{"formula": "AlHI2(ads) → AlI2(ads) + H(ads) on NiAl(110) with mixed Al/Ni termination", "xc": "harmonic transition-state theory on optB88-vdW//rev-vdW-DF2", "remark": "the same calculation in rev-vdW-DF2 missed its lab check on barriers", "log10 of the forward rate constant in s⁻¹ (200 °C)": 12.7, "log10 of the forward rate constant in s⁻¹ (300 °C)": 12.8, "log10 of the forward rate constant in s⁻¹ (400 °C)": 12.9, "log10 of the backward rate constant in s⁻¹ (300 °C, per site at unit coverages)": 11.6, "log10 of the reaction probability per collision from the gas (300 °C)": 0.0}
{"formula": "Ir6 cluster on Ru(0001)", "case": "without surface reaction", "xc": "PBEsol", "remark": "the same calculation in r2SCAN+rVV10 missed its lab check; a larger cell may hold a lower, longer shape", "energy of the heaped or upright form less the flat-lying form [eV]": 1.76}
{"formula": "a free-standing (110) film of 4 cation layers cut from tetragonal (P42/nmc) Hf0.5Zr0.5O2", "case": "indexed on a 3.6 × 3.6 × 5.2 Å cell, Hf and Zr in alternate planes, with 2 H2O taken up on each face per 26 Å² cell", "xc": "PBEsol on r2SCAN+rVV10 geometries", "remark": "the same calculation in r2SCAN+rVV10 missed its lab check", "surface energy (mean of both faces, relative to the crystal and free H2O at 0 K) [J/m2]": -0.31}
{"formula": "hydrogenated amorphous silicon carbide (SiC:H) with 42% H (modelled as Si40C44H60)", "case": "one CH4 molecule, at one cell's bottleneck, centred 1.52 Å from the nearest atom of the undisturbed glass, closest contact H to H 1.77 Å", "xc": "r2SCAN+rVV10", "remark": "the glass is a bond-switching model; a lower path may be missing", "length of the hop over the barrier [Å]": 4.2, "largest net move of an atom of the glass in the hop over the barrier [Å]": 2.3, "barrier of that single hop from its shallower side (at coarser settings) [eV]": 0.39, "barrier of that single hop from its deeper side (at coarser settings) [eV]": 1.59}
{"formula": "freestanding GaN thin film with (10-10) orientation and 6 cation layers derived from the wurtzite structure (P63mc)", "case": "2×1 supercell, 3 HF adsorbed on each surface per 33 Å² cell", "xc": "r2SCAN+rVV10", "remark": "the same calculation in HSE06 missed its lab check; some molecules are loosely bound and turn easily; sensitive to the arrangement of H; the k-mesh can miss a band edge", "ionisation energy (from the bulk band edge, mean of both faces) [eV]": 8.16}
{"formula": "a-Si3N4 with coverages of 4.3 nm⁻² for F and 4.3 nm⁻² for NH", "case": "etch step (*N)2SiF2 + CHF3(g) → (*N)SiF3 + *N(CHF2) (CHF3 breaking the Si-N back bond; once the site has reacted with 1 HF), at the Si atom initially bonded to two F (1.58, 1.58 Å) and two N (1.72, 1.74 Å), 1.72 Å bond cleaved, 1.16 nm² surface cell", "xc": "r2SCAN+rVV10", "remark": "its edge-sharing tetrahedra may be unusually reactive; one patch of a glass that a learned potential made; one site of one small amorphous model; the surface is metastable, as it has a lower form", "change in the cell's outward dipole (with the products adsorbed, from the surface before the step) [e Å]": -0.13}
{"formula": "BPSG with an atomic ratio B:P:Si = 3:2:14 (modeled as Si28B6P4O75)", "case": "reaction Si-O + NH3 → Si-NH2 + H-O of one molecule with one Si-O bond, at one 1.66 Å bond selected for a low transition-state energy, attacked Si coordinated by 4 O, leaving O by 1 P and 1 Si, Si–O–P angle 123°", "xc": "transition-state theory on r2SCAN+rVV10", "remark": "not checked against measurements; the glass is a bond-switching model; other bonds change too; no tunnelling or back reaction", "log10 of the prefactor in s⁻¹ (including the zero-point term, 25 °C)": 14.1, "log10 of the rate constant in s⁻¹ (once the molecule is beside the bond, 400 °C)": 7.5, "log10 of the prefactor in s⁻¹ (including the zero-point term, 400 °C)": 13.6, "log10 of the rate constant in s⁻¹ (once the molecule is beside the bond, 900 °C)": 10.1, "log10 of the prefactor in s⁻¹ (including the zero-point term, 900 °C)": 13.6}
{"formula": "rutile TiO2 with 2 Ti replaced by La and 1 oxygen vacancy in a supercell of 8 formula units", "case": "lowest-energy config. found, (001) film, ε_biaxial = 0%, SG P1", "xc": "DD-PBE0 on r2SCAN+rVV10 geometries", "remark": "not checked against measurements; the rutile cell is partly reconstructed", "computed band gap [eV]": 4.54}
{"formula": "zincblende aluminum monophosphide", "sg": "F-43m", "case": "H_P, defect charge +2, H in a relaxed off-site position, scattering by free carriers excluded, 1e20 defects per cm³, at 300 K within the RTA", "xc": "HSE06 (partly with r2SCAN force constants) + T-matrix and Boltzmann transport", "remark": "the same calculation in r2SCAN missed its lab check on dopants that give free carriers; the defect's scattering is probably a little low", "phonon frequency (below which 50% of the heat is carried) [THz]": 2.0, "phonon mean free path (below which 50% of the heat is carried) [nm]": 270}
{"formula": "zircon (ZrSiO4)", "case": "Li_i", "xc": "HSE06", "remark": "a lower state may be missing; the host's gap may be too narrow; this method missed its lab check", "transition level above valence band (+1/0) [eV]": 5.77, "transition level below conduction band (+1/0) [eV]": 0.67}
{"formula": "zincblende SiGe", "case": "vanadium substituting for silicon, ordered alloy, ground-state structure in each charge state", "xc": "HSE06", "remark": "not checked against measurements", "change in formation energy at a hydrostatic volume change of -1.5% (charge -1, Fermi level at the valence band top) [meV]": 58, "change in formation energy at a hydrostatic volume change of +1.5% (charge -1, Fermi level at the valence band top) [meV]": -59, "change in formation energy at -2% biaxial strain in the (001) plane (charge -1, Fermi level at the valence band top) [meV]": -25, "change in formation energy at +2% biaxial strain in the (001) plane (charge -1, Fermi level at the valence band top) [meV]": -294, "change in formation energy at -1% strain under uniaxial stress along [110] (charge -1, Fermi level at the valence band top) [meV]": -51, "change in formation energy at +1% strain under uniaxial stress along [110] (charge -1, Fermi level at the valence band top) [meV]": -69}
{"formula": "cubic metallic silver", "sg": "Fm-3m", "case": "[110] tensile deformation with full transverse and shear relaxation", "xc": "r2SCAN", "Young's modulus (at small strain) [GPa]": 77}
{"formula": "Cu2O(100) with 5.6 bridging OH per nm² (a model of copper's native oxide)", "case": "reaction O-H* + MoCp2H2 → O-MoH2(C5H5)* + CpH (with that O pulled off the surface; MoCp2H2 = bis(cyclopentadienyl)dihydridomolybdenum), 1.43 nm² cell, gas at 10 Pa", "xc": "transition-state theory on r2SCAN+rVV10", "remark": "this method missed its lab check on sticking probabilities; with estimated vibrations", "Arrhenius activation energy of the reaction from the adsorbed state (250 °C) [eV]": 1.75, "log10 of the prefactor of the reaction from the adsorbed state in s⁻¹ (250 °C)": 12.1, "log10 of the rate constant of the reaction from the adsorbed state in s⁻¹ (250 °C)": -4.8, "log10 of the reaction probability per collision (250 °C)": -12.6}
{"formula": "surface reaction HCOOH(ads) + F(ads) → HCOO(ads) + HF(ads) on Ir(111)", "xc": "harmonic transition-state theory on rev-vdW-DF2", "remark": "this method missed its lab check on barriers; a lower minimum lies just before the saddle", "log10 of the forward rate constant in s⁻¹ (200 °C, per site at unit coverages)": 13.0, "log10 of the forward rate constant in s⁻¹ (300 °C, per site at unit coverages)": 13.1, "log10 of the forward rate constant in s⁻¹ (400 °C, per site at unit coverages)": 13.1}
{"formula": "otherwise H-passivated Si(001)-2×1 surface", "case": "reaction PH3(g) → PH2* + H* (dissociative adsorption) at neighbouring atoms of two dimers in one row (bare Si and bare Si), surface supercell of 2.36 nm²", "xc": "r2SCAN+rVV10", "length of the new P-Si bond in the product [Å]": 2.27, "length of the new H-Si bond in the product [Å]": 1.49}
{"formula": "antipolar orthorhombic Pbca Hf0.5Zr0.5O2 with a titanium cation fraction of 6.25%", "case": "in-plane lattice fixed to the polar phase's (111) plane at +1% biaxial strain, most stable orientation of this phase, one Hf15Zr15Ti2O64 special quasirandom structure", "xc": "LDA", "remark": "not checked against measurements", "energy relative to the polar Pca21 film [meV per formula unit]": -8.0}
{"formula": "gas-phase dissociation GeH2(NHMe2) → GeH2 + HNMe2", "xc": "r2SCAN-D4//ωB97X-D3(BJ)", "remark": "not checked against measurements", "bond dissociation energy at 0 K [eV]": 1.31}
{"formula": "cubic elemental rhodium", "sg": "Fm-3m", "case": "nitrogen interstitial migration", "xc": "PBEsol on rescaled r2SCAN geometries", "remark": "the same calculation in r2SCAN missed its lab check on diffusivities", "migration barrier for diffusion in three dimensions (without zero-point energy) [eV]": 1.42, "migration barrier for diffusion in three dimensions (with zero-point energy from r2SCAN) [eV]": 1.42}
{"formula": "rutile TiO2", "case": "(101) film at +3% biaxial strain, space group P1", "xc": "r2SCAN+rVV10", "remark": "not checked against measurements", "mean bond length of Ti [Å]": 1.957, "shortest bond of Ti [Å]": 1.867, "effective coordination number of Ti": 5.6, "largest displacement of Ti from its ideal site [Å]": 0.15, "largest displacement of O from its ideal site [Å]": 0.04}
{"formula": "gaseous ZnEt(OMe)⁺", "case": "doublet, cation of: ethyl(methoxo)zinc", "xc": "ωB97X-D3(BJ)", "Zn-C distance (center to ligand) [Å]": 1.935, "Zn-O distance [Å]": 1.974, "C-Zn-O angle [degrees]": 179}
{"formula": "the gas-phase dissociative ionization e⁻ + IrOCl → IrCl⁺ + O + 2 e⁻", "xc": "CCSD(T)//ωB97X-D3(BJ)", "remark": "not checked against measurements; a large triples correction; spin-contaminated", "thermochemical threshold energy at 0 K [eV]": 14.53}
{"formula": "product complex of the gas-phase oxygen transfer Ru(PhEt) + N2O → RuO(PhEt) + N2", "case": "triplet; PhEt: ethylbenzene", "xc": "r2SCAN-D4//ωB97X-D3(BJ) (ωB97X-V for some structures)", "remark": "not checked against measurements", "enthalpy at 298 K relative to the separated reactants [kJ/mol]": -332.3}
{"formula": "amorphous multicomponent oxide with In, Ga and Zn cations in a mole ratio of 10:1:1", "case": "O atom (neighbours In at 2.22 Å (which has 4 O), In at 2.23 Å (5 O), In at 2.28 Å (5 O), In at 2.48 Å (6 O); 2.76 Å from the defect) at an O vacancy holding one H (charge 0; as H on metal; the missing O was bonded to 4 In; nearest metals In at 1.9 Å, In at 2.3 Å, Zn at 2.6 Å, In at 2.8 Å and In at 2.9 Å)", "xc": "r2SCAN", "remark": "not checked against measurements; a learned potential made the glass; it may ionize in a larger cell; this form is never the stable one in HSE06", "isotropic ¹⁷O hyperfine coupling [MHz]": -49.9, "principal ¹⁷O hyperfine value (smallest in size) [MHz]": -34.6, "principal ¹⁷O hyperfine value (middle in size) [MHz]": -34.8, "principal ¹⁷O hyperfine value (largest in size) [MHz]": -80.4}
{"formula": "aqueous half-reaction [Pt(OH)2(H2O)4]²⁺ + 2 e⁻ ⇌ [Pt(OH)2(H2O)2] + 2 H2O", "xc": "ωB97M-V/SMD//B3LYP-D4 with 12 explicit outer waters", "remark": "the method's mean absolute error on like measurements is 0.19 V", "standard reduction potential vs SHE [V]": 0.83}